HfGeO4 (space group Cmmm) | DFT (PBEsol) | formation energy per atom -2.6 eV/atom
ordered InP0.25Sb0.75 (space group Pmm2) | optB88-vdW (remark: doubtful: it includes the strain energy of another functional's geometry) | formation energy per atom -0.1 eV/atom
ordered InAs0.6Sb0.4 (space group Imm2) | DFT (PBE) | formation energy per atom -0.2 eV/atom
In3Ga2N2As3 (space group R3m) | r2SCAN+D3(BJ) (remark: doubtful: it includes the strain energy of another functional's geometry) | formation energy per atom -0.1 eV/atom